{"formula": "BaAu4In6", "sg": "P-6m2", "case": "neutral Au vacancy (8-fold site), 33-atom cell", "xc": "r2SCAN meta-GGA", "density of states within about 0.4 eV of the Fermi energy [states/eV per atom]": 0.357}
{"formula": "trigonal Cd₆Se₅Te", "sg": "P31m, No. 157", "case": "(101̄0) surface, t_film = 19.6 Å", "xc": "HSE06 hybrid DFT", "calculated electronic band gap [eV]": 1.89}
{"formula": "tetragonal Rb₂PdH₄", "sg": "I4/mmm, No. 139", "case": "(100) surface, t_film = 9.0 Å", "xc": "r²SCAN+rVV10", "VBM depth below vacuum [eV]": 4.73}
{"formula": "BaSn2Te3", "sg": "Pmc21", "case": "(110) surface, 12.3 Å film", "xc": "HSE06 hybrid DFT", "calculated electronic band gap [eV]": 1.04}
{"formula": "MgZn7S5Se3", "sg": "P3m1", "case": "neutral S-on-Se antisite (site 3 of 3), 48-atom cell, from the pure elements", "xc": "r²SCAN+rVV10", "energy of formation [eV]": -0.44}
{"formula": "CuAl2PSe2", "sg": "F222", "xc": "BEEF-vdW", "hole conductivity effective mass (directional harmonic mean) [m_0]": 0.503}
{"formula": "tetragonal Ta₃Mo₄", "sg": "I4/mmm, No. 139", "xc": "GGA-PBEsol", "wavenumber of the lowest-lying optical phonon at the Brillouin zone centre (negative if imaginary) [cm^-1]": 71.00}
{"formula": "VMo4", "sg": "R-3m", "case": "Nb substituting for V, 1 in 7", "xc": "HSE06 hybrid DFT", "density of states within about 0.4 eV of the Fermi energy [states/eV per atom]": 0.407}
{"formula": "monoclinic Zn₃PBrI₂", "sg": "Pm, No. 6", "case": "substitutional germanium on the phosphorus site (GeP), 1-in-4 replacement", "xc": "GGA-PBEsol", "remark": "doubtful", "ΔE_sub [eV]": 2.06}
{"formula": "trigonal Pd₆SiSb₂", "sg": "P31m, No. 157", "xc": "r2SCAN meta-GGA", "a-axis length [Å]": 6.939, "c-axis lattice parameter [Å]": 3.550}
{"formula": "monoclinic SrMg₃ZnO₅", "sg": "Cm, No. 8", "xc": "r2SCAN meta-GGA", "remark": "doubtful", "hole conductivity effective mass (directional harmonic mean) [m_0]": 2.072}
{"formula": "trigonal Co₂AlGe₂", "sg": "P3̄m1, No. 164", "case": "(0001) surface, t_film = 14.1 Å", "xc": "DFT-LDA", "work function φ [eV]": 4.96}
{"formula": "W2TiMoS8", "sg": "P3m1", "case": "neutral H interstitial, 48-atom cell, from the pure elements", "xc": "PET-OMAD-S (machine-learned potential)", "remark": "doubtful: it includes the strain energy of another functional's geometry", "energy of formation [eV]": -0.06}
{"formula": "Sr2CaAg6", "sg": "P6/mmm", "xc": "GGA-PBEsol", "calculated electronic band gap [eV]": 0.00}
{"formula": "La6Al2NO", "sg": "Fm-3m", "case": "Si substituting for Al, 1 in 8", "xc": "r²SCAN+SOC", "density of states within about 0.4 eV of the Fermi energy [states/eV per atom]": 0.521}
{"formula": "tetragonal SrCo₂PAs", "sg": "I4mm, No. 107", "xc": "r2SCAN meta-GGA", "density of states within about 0.4 eV of the Fermi energy [states/eV per atom]": 0.535, "near-EF spin polarization [%]": 22.93, "largest local magnetic moment (spin contribution) [Bohr magnetons]": 0.633}